{"formula": "Rh(CF3C(O)CC(CF3)O)* on Rh(111)", "xc": "r²SCAN+rVV10//rev-vdW-DF2", "remark": "the same calculation in rev-vdW-DF2 missed its lab check; the slab's lower magnetic state isn't used", "formation energy E_f with respect to solid rhodium and gaseous H2O, CH4, HF and H2 [eV]": 10.55}